Calculated properties

1. PdBaO3 (C2/m): MACE-MPA-0+D3(BJ) (machine-learned potential) volume 15 Å3/atom
2. L12 Ni3Ge (Pm-3m): r2SCAN+rVV10 density of states within about 0.4 eV of the Fermi energy 0.640 states/eV per atom
3. AlGa2P3 (Cm), neutral missing Ga atom (site 4 of 4), 36 atoms/cell: LDA (remark: doubtful: the moment doesn't fit the electron count, so bands are partly filled on this k-mesh) total spin moment ms of the cell 1.28 μB, largest single-site spin moment (m_max) 0.152 μB
4. ordered Hf0.5Ti0.5N (I41/amd), neutral missing Ti atom, 32 atoms/cell: WC density of states within about 0.4 eV of the Fermi energy 0.353 states/eV per atom
5. AlCo2Ge (Fm-3m), neutral Al on the Co site, 32 atoms/cell: HSE06 (remark: doubtful) total spin moment ms of the cell 13.24 μB
6. Ga2CoIr (P4/mmm), Cu at the Co position, 1/8 substitution: PET-OMat-S (machine-learned potential) substitution energy E_sub 0.7 eV
7. Pt3SSe2Te3 (Cm), neutral missing Se atom (site 2 of 2), 27 atoms/cell: rVV10 density of states within about 0.4 eV of the Fermi energy 0.396 states/eV per atom
8. In5AsSb4 (I-4), (100) surface, 5.1 Å film: GAM E_vac − E_VBM 4.3 eV